Calculated properties

We ran r2SCAN + Landauer transport on interstitial O at the Σ7 (321)[-111] symmetric tilt grain boundary in CsCl-type NiAl (number of solute atoms per unit GB area = 3.26 nm⁻²) (remark: this method missed its lab check on pure metals' clean boundaries; the solute changed the boundary's structure; may not be converged) and found that its ΔRA relative to the clean boundary is 0.205 fΩ m², its specific resistance is 0.944 fΩ m², its mean electron reflectivity is 49.7 % and its areal Landauer conductance is 0.5263 ×10¹⁵ S/m².
When S at the Σ3 (111)[11̄0] STGB of Mo (bcc) (interstitial impurity, 1.45 impurity atoms per nm²) is calculated with PBEsol + Landauer transport (remark: the same calculation in r2SCAN missed its lab check on pure metals' clean boundaries; may not be converged), the ΔRA relative to the clean boundary is 0.036 fΩ m², the specific resistance is 0.808 fΩ m², the mean electron reflectivity is 50.3 % and the areal Landauer conductance is 0.6224 ×10¹⁵ S/m².
When the zinc-containing Σ = 3 (111)[11̄0] symmetrical tilt (coherent twin) boundary in face-centred cubic Cu (Cu-site substitution, solute areal density 3.01 nm⁻²) is calculated with LAK + Landauer transport (remark: the same calculation in r2SCAN missed its lab check on pure metals' clean boundaries; the solute hardly binds there; the solute's site lies off the boundary plane; may not be converged), the ΔRA relative to the clean boundary is 0.0032 fΩ m², the specific resistance is 0.0289 fΩ m², the mean electron reflectivity is 3.12 % and the areal Landauer conductance is 1.081 ×10¹⁵ S/m².
When substitutional S (Si site) at the (011) twin boundary of NiSi in the MnP structure (number of solute atoms per unit GB area = 3.01 nm⁻²) is calculated with LAK + Landauer transport (remark: the same calculation in r2SCAN missed its lab check on pure metals' clean boundaries; may not be converged), the ΔRA relative to the clean boundary is 0.27 fΩ m², the specific resistance is 2.16 fΩ m², the mean electron reflectivity is 54.7 % and the areal Landauer conductance is 0.2535 ×10¹⁵ S/m².
We ran LAK + Landauer transport on S substituting for Sc at the Σ5 (210)[001] symmetric tilt grain boundary in L12 Al3Sc (0.89 solute atoms per nm²) (remark: the same calculation in r2SCAN missed its lab check on pure metals' clean boundaries; may not be converged) and found that its ΔRA relative to the clean boundary is 0.4 fΩ m², its specific resistance is 1.96 fΩ m², its mean electron reflectivity is 53.0 % and its areal Landauer conductance is 0.2701 ×10¹⁵ S/m².
When Co at the Σ11 [11̄0] symmetric tilt grain boundary with (113) boundary plane in fcc Ir (Ir-site substitution, solute areal density 1.17 nm⁻²) is calculated with LDA + Landauer transport (remark: the same calculation in r2SCAN missed its lab check on pure metals' clean boundaries; what a magnetic solute adds depends strongly on the functional; may not be converged), the ΔRA relative to the clean boundary is 0.022 fΩ m², the specific resistance is 0.298 fΩ m², the mean electron reflectivity is 38.1 % and the areal Landauer conductance is 1.276 ×10¹⁵ S/m².
When the Σ11 (113) symmetric tilt grain boundary about the [11̄0] axis in fluorite CoSi₂, with Zn substituting for Si (number of solute atoms per unit GB area = 1.07 nm⁻²) is calculated with r2SCAN + Landauer transport (remark: this method missed its lab check on pure metals' clean boundaries; may not be converged), the ΔRA relative to the clean boundary is -0.43 fΩ m², the specific resistance is 1.55 fΩ m², the mean electron reflectivity is 55.5 % and the areal Landauer conductance is 0.3570 ×10¹⁵ S/m².
We ran LAK + Landauer transport on Ti at the Σ11 [11̄0] symmetric tilt grain boundary with (113) boundary plane in fcc Rh (Rh-site substitution, solute areal density 1.19 nm⁻²) (remark: the same calculation in r2SCAN missed its lab check on pure metals' clean boundaries; may not be converged) and found that its ΔRA relative to the clean boundary is 0.047 fΩ m², its specific resistance is 0.233 fΩ m², its mean electron reflectivity is 35.6 % and its areal Landauer conductance is 1.531 ×10¹⁵ S/m².
When substitutional Mo on Ru sites at the Σ3 (112)[11̄0] STGB in CsCl-structured RuAl (number of solute atoms per unit GB area = 4.59 nm⁻²) is calculated with LAK + Landauer transport (remark: the same calculation in r2SCAN missed its lab check on pure metals' clean boundaries; the solute changed the boundary's structure; may not be converged), the ΔRA relative to the clean boundary is 0.802 fΩ m², the specific resistance is 1.50 fΩ m², the mean electron reflectivity is 67.2 % and the areal Landauer conductance is 0.4480 ×10¹⁵ S/m².
We ran r2SCAN + Landauer transport on Sn at the (101̄1)[12̄10] symmetric tilt grain boundary in hcp Ru (Ru-site substitution, solute areal density 1.52 nm⁻²) (remark: this method missed its lab check on pure metals' clean boundaries; may not be converged) and found that its ΔRA relative to the clean boundary is 0.216 fΩ m², its specific resistance is 0.501 fΩ m², its mean electron reflectivity is 44.9 % and its areal Landauer conductance is 0.8957 ×10¹⁵ S/m².
When Cl substituting for Si at the (112)[1-10] symmetric tilt grain boundary in C11b MoSi2 (4.89 solute atoms per nm²) is calculated with r2SCAN + Landauer transport (remark: this method missed its lab check on pure metals' clean boundaries; may not be converged; sensitive to the cell, as the crystal has few channels), the ΔRA relative to the clean boundary is 5 fΩ m², the specific resistance is 19.9 fΩ m², the mean electron reflectivity is 72.1 % and the areal Landauer conductance is 0.03629 ×10¹⁵ S/m².
We ran PBEsol + Landauer transport on Al substituting for Cu at the asymmetric 37° grain boundary (-4 -3 5)/(-1 0 1) in θ-CuAl2 (most stable configuration found, antisite areal density 6.94 nm⁻²) (remark: the same calculation in r2SCAN missed its lab check on pure metals' clean boundaries; includes any change in the boundary's own structure; a lower structure may exist; may not be converged) and found that its ΔRA relative to the clean boundary is 0.006 fΩ m².
When interstitial N at the (131) twin boundary in C54 TiSi2 (2.74 solute atoms per nm², with a the shortest axis and c the longest) is calculated with r2SCAN + Landauer transport (remark: this method missed its lab check on pure metals' clean boundaries; may not be converged), the ΔRA relative to the clean boundary is 0.13 fΩ m², the specific resistance is 2.07 fΩ m², the mean electron reflectivity is 56.4 % and the areal Landauer conductance is 0.2721 ×10¹⁵ S/m².